Simulation summary

We ran GGA-PBEsol on FrCs2Ag3Sb2 [R-3m] and found that its elastic-constant Debye temperature TD is 111.7 K.
When PtPdZnGa [P4mm] is calculated with r²SCAN, the elastic-constant Debye temperature TD is 280.3 K.
When HfMo5 [Cmmm] is calculated with r²SCAN, the elastic-constant Debye temperature TD is 401.8 K.
When Mg2AlVO6 [R3] is calculated with GGA-PBEsol, the elastic-constant Debye temperature TD is 752.2 K.
When BaP2HfO6 [R-3] is calculated with r²SCAN, the elastic-constant Debye temperature TD is 373.9 K.
We ran HSE on Sc5Co4Si [P4/mmm] and found that its elastic-constant Debye temperature TD is 482.1 K.
When RbNaBa2P2 [P-4m2] is calculated with r²SCAN, the elastic-constant Debye temperature TD is 172.4 K.
We ran GGA-PBEsol on Zr2Ti2Ag [Cmmm] and found that its elastic-constant Debye temperature TD is 309.0 K.
We ran GGA-PBEsol on Sc4SnSe3 [Cmmm] and found that its elastic-constant Debye temperature TD is 350.7 K.
When Mg3Sc2O6 [R3m] is calculated with GGA-PBEsol, the elastic-constant Debye temperature TD is 608.8 K.
When CdZrN2 [P3m1] is calculated with HSE, the elastic-constant Debye temperature TD is 427.3 K.
We ran r²SCAN on PtPdAuGa [P4mm] and found that its elastic-constant Debye temperature TD is 228.2 K.